Calculated properties

compound & theory & closest Cu contact distance at the base of the step [Å] & AIM atomic charge at the step's foot [e] & absolute Hirshfeld spin magnetic moment at the base of the step [μB] \\
\hline
a single Ti adatom at a close-packed step of Cu(100) & r2SCAN+rVV10 & 2.50 & 1.07 & 1.67 \\